DFT results

When AsIn6P4Sb [Cm, No. 8] is calculated with HSEsol (remark: doubtful: it includes the strain energy of another functional's geometry), the mixing energy relative to In3P2As and In3P2Sb in the Imm2 structure is 3.879 meV per atom.